compound; system; functional; remark; isotropic hyperfine interaction with the indium-115 nucleus [MHz]; smallest-magnitude principal value of the ¹¹⁵In hyperfine tensor [MHz]; ¹¹⁵In hyperfine interaction along the principal axis of second-strongest coupling [MHz]; principal value of A(¹¹⁵In) with the largest magnitude [MHz]
amorphous InGaZnO4 (cooled at 3 K/ps); "In atom (neighbours O at 2.06, 2.11, 2.21, 2.30, 2.33 and 2.34 Å; nearest metal Ga at 3.10 Å; 2.89 Å from the defect) at interstitial H (charge 0; as H on metal; nearest metals Zn at 1.7 Å, Ga at 2.1 Å, Ga at 2.6 Å, In at 2.9 Å and In at 3.3 Å)"; LAK on r2SCAN geometries; "a learned potential made the glass; the structure isn't a minimum in HSE06; the isotropic part lacks core polarization; this form is never the stable one in HSE06"; -58.0; -56.9; -57.7; -59.3